Computed values

the breakup of surface-bound HCOOH into adsorbed HCO and OH fragments on the (110) face of molybdenum already carrying 10.7 CO per square nanometer (simulation cell of 1.12 nm² in the surface plane) was studied in harmonic transition-state theory on RPBE//rev-vdW-DF2 (remark: the barrier may be too high, as the path starts above the reactants' lowest state; the reactant is unbound in this method, so this means little), where its log10 of the rate constant of the forward reaction in s⁻¹ at 200 °C equals 0.1, its log10 of the rate constant of the forward reaction in s⁻¹ at 300 °C equals 2.3 and its log10 of the rate constant of the forward reaction in s⁻¹ at 400 °C equals 3.9. Within harmonic transition-state theory on optB88-vdW//rev-vdW-DF2, the reaction CH3CH2CH2* → CH3CH2CH* + H* on Al/Cu-terminated θ-CuAl2(101) (remark: the same calculation in rev-vdW-DF2 missed its lab check on barriers) is found to have a log10 of the rate constant of the forward reaction in s⁻¹ at 200 °C of -0.3, a log10 of the rate constant of the forward reaction in s⁻¹ at 300 °C of 2.0, a log10 of the rate constant of the forward reaction in s⁻¹ at 400 °C of 3.6 and a log10 kb (s⁻¹ per site, unit coverages) at 300 °C of 6.5. Within harmonic transition-state theory on r2SCAN+rVV10//rev-vdW-DF2, the elementary step IrO(acac)* → O* + Ir(acac)* over Ir(100) (acac: acetylacetonate) (remark: the same calculation in rev-vdW-DF2 missed its lab check on barriers) is found to have a log10 of the rate constant of the forward reaction in s⁻¹ at 200 °C of 5.3, a log10 of the rate constant of the forward reaction in s⁻¹ at 300 °C of 6.7, a log10 of the rate constant of the forward reaction in s⁻¹ at 400 °C of 7.7 and a log10 kb (s⁻¹ per site, unit coverages) at 300 °C of 3.9. Within harmonic transition-state theory on RPBE//rev-vdW-DF2, the reaction Al(Cp)* → Al* + (Cp)* on Al-terminated NiAl(100) (remark: an adsorbate's ring lies on the surface, and has nearly left its metal; the barrier may be far too high, as the path may not begin at the reactant's lowest pose) is found to have a log10 of the rate constant of the forward reaction in s⁻¹ at 200 °C of 7.8, a log10 of the rate constant of the forward reaction in s⁻¹ at 300 °C of 8.8 and a log10 of the rate constant of the forward reaction in s⁻¹ at 400 °C of 9.5.